DFT results

Formula	Space group	System	Functional	Remark	Result
ordered HgSe0.8Te0.2	#160	+3% biaxial strain parallel to (0001), zero out-of-plane strain	PBEsol	-	total energy per atom referenced to zero strain 17.36 meV per atom; average in-plane normal stress (+ tensile, − compressive) 2.896 GPa
fcc NpH2	-	ε_biax = +0.8% in the (001) plane	MACE-MPA-0 (machine-learned potential)	not the ground state	total energy per atom referenced to zero strain 0.210 meV per atom; average in-plane normal stress (+ tensile, − compressive) 0.353 GPa
LiNbO3-type MgTiO3	R3c	-1% biaxial strain in the (0001) plane	PET-MAD-S 1.6 (machine-learned potential)	-	total energy per atom referenced to zero strain 2.377 meV per atom; average in-plane normal stress (+ tensile, − compressive) -3.834 GPa
parkerite-type Pd3Bi2Se2	-	uniaxially strained by -1.5% along [001]	PET-MAD-S 1.6 (machine-learned potential)	-	total energy per atom referenced to zero strain 0.513 meV per atom; σ (uniaxial, tension positive) -0.523 GPa
PuRu2Si2	#69	ε_biax = +2.4% in the (001) plane	PET-OMat-S (machine-learned potential)	not the ground state	total energy per atom referenced to zero strain 15.40 meV per atom; average in-plane normal stress (+ tensile, − compressive) 6.114 GPa
Cs2ScI5	P4/mmm	+0.75% uniaxial strain along [001]	r2SCAN	-	total energy per atom referenced to zero strain 0.229 meV per atom; σ (uniaxial, tension positive) 0.219 GPa
HfTi3CrC5	#160	ε_biax = -0.75% in the (0001) plane	PET-OMat-S (machine-learned potential)	-	total energy per atom referenced to zero strain 1.851 meV per atom; average in-plane normal stress (+ tensile, − compressive) -3.873 GPa
Sc2VAsO8	#82	uniaxial [001] strain of +2%, laterally clamped	PBEsol	-	total energy per atom referenced to zero strain 2.507 meV per atom; σ (uniaxial, tension positive) 4.268 GPa
antiperovskite Li3SeH	-	+1% biaxial strain parallel to (111), zero out-of-plane strain	LDA	-	total energy per atom referenced to zero strain 0.800 meV per atom; average in-plane normal stress (+ tensile, − compressive) 1.165 GPa
Ru6CuRhAl16	#12	ε_biax = +3% in the (001) plane	PET-OMAD-S (machine-learned potential)	-	total energy per atom referenced to zero strain 12.76 meV per atom; average in-plane normal stress (+ tensile, − compressive) 4.949 GPa
CoPtNi3Al5	#107	ε_biax = +3% in the (001) plane	CHGNet 0.3.0 (machine-learned potential)	-	total energy per atom referenced to zero strain 9.271 meV per atom; average in-plane normal stress (+ tensile, − compressive) 3.991 GPa
γ-TeO2	P212121	-2% uniaxial strain along [001]	PET-MAD-S 1.6 (machine-learned potential)	-	total energy per atom referenced to zero strain 0.945 meV per atom; σ (uniaxial, tension positive) -0.995 GPa
Ba2LaTaO6	#148	uniaxially strained by -0.75% along [1-100]	PBEsol	-	total energy per atom referenced to zero strain -0.833 meV per atom; σ (uniaxial, tension positive) 0.375 GPa
IrCuZnGa	I-4m2	-1.2% biaxial strain in the (001) plane	PET-OMat-S (machine-learned potential)	-	total energy per atom referenced to zero strain 1.817 meV per atom; average in-plane normal stress (+ tensile, − compressive) -1.842 GPa
TaCo2	Fd-3m	+0.75% biaxial strain in the (001) plane	EAM (force field)	-	total energy per atom referenced to zero strain 1.090 meV per atom; average in-plane normal stress (+ tensile, − compressive) 1.769 GPa
Mn3Pt4Ni	Cmmm	+1.2% uniaxial strain along [100]	MACE-MPA-0 (machine-learned potential)	-	total energy per atom referenced to zero strain 0.659 meV per atom; σ (uniaxial, tension positive) 1.183 GPa
SrPbH2O2ClBr	#156	uniaxially strained by +0.8% along [11-20]	CHGNet 0.3.0 (machine-learned potential)	-	total energy per atom referenced to zero strain 0.093 meV per atom; σ (uniaxial, tension positive) 0.186 GPa
CrMn3Ni2	#38	ε_biax = +2.4% in the (001) plane	PBEsol	doubtful: two programs disagree under PBEsol	total energy per atom referenced to zero strain 16.55 meV per atom
BiSnPS6	#146	ε_biax = +1.5% in the (0001) plane	rev-vdW-DF2	-	total energy per atom referenced to zero strain 3.227 meV per atom; average in-plane normal stress (+ tensile, − compressive) 1.594 GPa
CuZnAs	#186	ε_biax = -4.5% in the (11-20) plane	SevenNet-0 (machine-learned potential)	-	total energy per atom referenced to zero strain 24.97 meV per atom; average in-plane normal stress (+ tensile, − compressive) -5.287 GPa
scheelite-type YVO4	-	uniaxially strained by -1.5% along [001]	r2SCAN	-	total energy per atom referenced to zero strain 1.560 meV per atom; σ (uniaxial, tension positive) -2.613 GPa
Mg2Hg4SSe5	#156	ε_biax = -2% in the (0001) plane	SevenNet-l3i5 (machine-learned potential)	-	total energy per atom referenced to zero strain 5.438 meV per atom; average in-plane normal stress (+ tensile, − compressive) -1.524 GPa
VPd7	I4/mmm	+3% biaxial strain in the (110) plane	r2SCAN	doubtful	total energy per atom referenced to zero strain 26.01 meV per atom
Cu3As2O8	P-1	-1.5% uniaxial strain along [100]	PET-OMat-S (machine-learned potential)	not the ground state	total energy per atom referenced to zero strain 0.639 meV per atom; σ (uniaxial, tension positive) -1.050 GPa